DFT results

ZnHgBr4, sheet
functional: SCAN
electron affinity: 4.83 eV

SnO2 (P3221)
functional: HSE
calculated band gap: 3.34 eV
lab value: SnO2 (phase not stated): band gap = 3.6 eV (bulk, approximate)

NbWS<sub>4</sub> (P-6m2, hexagonal)
functional: rVV10
volume: 19.3 Å³ per atom

RuNiAl<sub>2</sub> (P4/mmm, tetragonal), uniaxial strain ∥ [001]: +2.4%
functional: GGA-PBE
volume: 13.1 Å³ per atom